1. Rh6PtGa in C2/m, neutral Ga-on-Pt antisite (GaPt), supercell size: 32 atoms: HISS D(E) averaged from about 0.4 eV below to about 0.4 eV above EF 0.627 states/eV per atom
2. In3As2Sb in P-3m1, neutral Sb self-interstitial (Sb_i), 24-atom cell, chemical potentials of the pure elements: PBEsol+D3(BJ) (remark: doubtful: it includes the strain energy of another functional's geometry) E_f 0.9 eV
3. BaY4In5 in P4/mmm, (110) surface, 8.0 Å film: SOGGA D(E) averaged from about 0.2 eV below to about 0.2 eV above EF 0.985 states/eV per atom
4. lithium titanium pyrophosphate (LiTiP2O7) in P21, neutral missing O atom (VO) (site 6 of 7), 44-atom cell, chemical potentials of the pure elements: GGA-PBEsol E_f 4.3 eV